DFT results

## Mg3MnTe4 (I-42m)
r²SCAN+rVV10 results
formation energy: -0.90 eV per atom

## orthorhombic NaTaO3 (Pnma)
r2SCAN results
shear modulus: 103 GPa
Young's modulus: 247 GPa